With DFT (PBEsol), we obtain for the band of the Si-O stretch of O bonded to Mo and Si (one mode per cell) at the reacting site after the step O-H* + Mo(NtBu)2(NMe2)2 → O-Mo(NtBu)2(NMe2)* + HNMe2 on Q³ α-cristobalite SiO2(101) surface (4.9 SiOH nm⁻²) (1.6 nm² surface cell) (remark: the product may have lower forms) an avg. bond length (stretching bonds) of 1.607 Å.
With rev-vdW-DF2, we obtain for the band of the antisymmetric Si-H stretch of SiH2 bonded to two Si (one mode per cell) at the reacting site after the step SiH2(g) → SiH2* (at the two atoms of one dimer (bare Si and bare Si)) on bare Si(001)-2×1 (2.4 nm² surface cell) (remark: the product may have lower forms) an avg. bond length (stretching bonds) of 1.495 Å.